Computed values

Crystal & System & Method & Remark & Adsorption energy (negative if bound) [eV] \\
\hline
Ru/Si-terminated CsCl-type RuSi(110) precovered with 10.3 H per nm², with RuF₅ adsorbed & supercell area of 0.97 nm² & r2SCAN+rVV10//rev-vdW-DF2 & the same calculation in rev-vdW-DF2 missed its lab check on clean surfaces; the layer rearranges into a higher form than its reference, and a lower one may exist; it may split as it lands & -4.64 \\